Cmcm HfSi2(021) on R-3m RbSmS2(0001) by r2SCAN+rVV10 with HSE06 band edges (remark: this method failed a lab check: a barrier's change between two metals on one substrate; 4f levels left out) → electron barrier height 2.84 eV, hole barrier height 0.25 eV
P63/mmc Ti2AlC(0001) on I-42d MgSiAs2(110) by r2SCAN+rVV10 (remark: this method failed a lab check: work of separation) → ideal work of separation 3.10 J/m2
cubic ZrO2(110)/Cu(110) stack by r2SCAN+rVV10 (remark: an idealized interface; this method failed its lab check) → ion-clamped inverse interfacial capacitance Ci⁻¹ -0.4 m²/F, ΔEOT (frozen ions) -0.2 angstrom
YScO3(100)/RuSb2(110) stack by r2SCAN+rVV10 with HSE06 band edges → valence-band edge of YScO3 above that of RuSb2 -2.75 eV, conduction-band edge of YScO3 above that of RuSb2 3.03 eV
Yb/ZnTe(110) Schottky junction by r2SCAN with HSE06 band edges (remark: this method failed a lab check: a barrier's change between two contacts on one III–V crystal; this method failed a lab check: a barrier's change between two nitrides or other such compounds on Si or Ge) → electron barrier height 0.43 eV, hole barrier height 1.53 eV
TiC(111)/4H-SiC(0001) interface with S substituted for C, incorporated dose: 3.05x10^14 at/cm2 by DFT-r2SCAN (remark: the cell has a built-in field; a lone dopant may differ; an idealized interface; this method failed its lab check on Si and Ge) → n-type SBH 0.97 eV, Schottky barrier height to p-type material, φBp 1.63 eV
ThTe(100)/TaON(111) stack by r2SCAN+rVV10 → minimum atom–atom distance between film and substrate 2.20 angstrom, interface dipole (ID) -0.45 eV
Nb3Sn(110) on top of Te(10-10) by r2SCAN+rVV10 with HSE06 band edges (remark: this method failed a lab check: a barrier's change between two metals on one substrate) → electron barrier height 0.27 eV, hole barrier height 0.14 eV